Calculations on Mg2Pb4I11Br [Pm, no. 6] with LDA yield a hole conductivity effective mass (directional harmonic mean) of 0.698 m0. Calculations on Nb6NiAu [Pm-3, no. 200] with SG4 yield a Voigt-Reuss-Hill Poisson ratio ν_VRH of 0.317, a longitudinal sound velocity v_l (polycrystalline) of 5.525 km s⁻¹, an aggregate shear-wave velocity V_S of 2.860 km s⁻¹ and a Debye temperature Θ_D from the average sound velocity of 373.4 K. With LDA (VWN), we obtain for Zr4MoN5 [R-3m, no. 166] a calculated band gap E_g of 0.0 eV. With HSE06, we obtain for MoCr4Zn [F-43m, no. 216] a calculated band gap E_g of 0.0 eV.